| formula | symmetry | case | method | remark | surface energy [J/m²] | measured |
|---|---|---|---|---|---|---|
| uzonite (As4S5) | - | (101) facet | r²SCAN+rVV10 | - | 0.21 | - |
| ScBaO3 | Pm-3m | (211) facet | DFT (r2SCAN) | - | 0.80 | - |
| Ga3PdCa2 | Cm | (11-2) facet | DFT (r2SCAN) | - | 0.96 | - |
| PrRhIn | P-62m | (21-31) surface | DFT (r2SCAN) | - | 1.16 | - |
| Ba2BiSbO6 | R-3 | (10-14) surface | DFT (r2SCAN) | - | 0.70 | - |
| Ti8Al7SbN16 | P-1 | (001) facet | DFT (r2SCAN) | - | 0.91 | - |
| β-YF3 | - | (111) facet | DFT (r2SCAN) | - | 0.79 | - |
| Ni3(AsO4)2 | Cmce | (111) surface | DFT (r2SCAN) | - | 1.22 | - |
| IrTa2 | P4_2/mnm | (111) facet | DFT (r2SCAN) | - | 3.04 | - |
| Cu2BiLa3O8 | P4mm | (103) facet | DFT (r2SCAN) | - | 0.85 | - |
| PdLi2Br4 | C2/m | (021) facet | r²SCAN+rVV10 | perhaps lowered by a distortion | 0.28 | - |
| HfZn2Al | P4/mmm | (101) surface | DFT-PBEsol | - | 2.05 | - |
| In6Bi17YO36 | P1 | (01-1) facet | DFT (r2SCAN) | - | 0.47 | - |
| Zr4Fe2N | Fd-3m | (110) surface | DFT (r2SCAN) | - | 2.08 | - |
| Sb3AsTe6 | Cm | (20-1) facet | r²SCAN+D4 | - | 0.29 | - |
| Ga | Cmce | (131) facet | DFT (r2SCAN) | - | 0.82 | Ga (Cmce): mean surface energy 0.77 J/m² (293 K) |
| LaCu | Pnma | (101) surface | DFT (r2SCAN) | - | 0.91 | - |
| BiSnNa2 | Pbcm | (100) facet | r²SCAN+rVV10 | - | 0.44 | - |
| Fe7Si4O16 | P2_1/c | (102) facet | DFT (r2SCAN) | - | 0.85 | - |
| Cu4Zr3Ge2 | P-62m | (10-10) facet | DFT (r2SCAN) | - | 1.98 | - |
| Mo15CrY16O48 | P-1 | (211) facet | r²SCAN+U | - | 1.71 | - |
| antiperovskite La3AlN | Pm-3m | (210) surface | DFT-PBEsol | - | 1.09 | - |
| Mg3Ba2F10 | C2/m | (11-1) facet | DFT (r2SCAN) | - | 0.73 | - |
| CrGdTeO6 | P-31c | (10-12) facet | r²SCAN+U | - | 1.28 | - |